[r²SCAN] orthorhombic zinc vanadium oxide (Zn2VO4) [#74], Al-on-Zn substitution (6-fold site), 1 of 8 replaced: total spin magnetic moment of the cell = 5 μ_B, maximum site-projected spin moment = 1.066 μ_B